First-principles data

1. TlAlPo2 (I4/mcm, #140), ε_biax = +1.5% in the (001) plane: DFT-LDA cell volume per atom 31.4 Å3/atom